First-principles data

Formula; System; Method; Remark; Separation between the W under attack and the departing O [angstrom]; Internuclear distance r between the target tungsten and the molecule's hydrogen atom that attacks it [angstrom]; H–H separation between the attacking and transferring atoms of the molecule [angstrom]; O(leaving)–H(transferred) distance [angstrom]
amorphous phase of WO3; reaction W-O + H2 → W-H + H-O of one molecule with one W-O bond, at one typical 2.02 Å bond of the attacked WO5 unit, leaving O shared by 2 W with a bond angle of 170°, molecule adjacent prior to reaction; r2SCAN+rVV10; "a learned potential made the glass; its cells are open ones, with large voids"; 2.02; 3.25; 0.75; 2.98